First-principles data

Compound	Space group	Theory	Remark	Result
Ba2O6TeZn	R-3m, #166	DFT-HSE06	-	computed least direct gap 4.06 eV; density 6.64 g/cm³; energy above competing phases -30 meV/atom
F6OV4	P4/mmm, #123	r²SCAN+U	-	density 4.05 g/cm³
RbSe6Th2	Immm, #71	HSEsol	-	energy of formation -1.66 eV per atom
F6Li3Ni	P1, #1	r²SCAN+U	the magnetic order is undecided	largest atomic moment 0.92 μB; magnetisation 0.12 T; lead of parallel spins over the best other order 0.0 meV per magnetic atom